First-principles data

* rhombohedral GeSb₂Te₄ (R3m), two-dimensional structure, 1 layer: DFT-LDA (remark: doubtful) VBM depth below vacuum 5.36 eV